With PBEsol, we obtain for Fe$_3$CoPt$_4$ (C2/m, no. 12) a near-Fermi-level density of states (DOS, window half-width ≈ 0.2 eV) of 0.716 states/eV per atom, a spin polarization around the Fermi energy of -42.24 % and a largest on-site spin moment of 2.906 μ_B. With MACE-MPA-0 (machine-learned potential), we obtain for La$_2$Ni$_4$AlSi$_3$ (P$\bar{4}$m2, no. 115) a cell volume per atom of 16.5 Å^3/atom.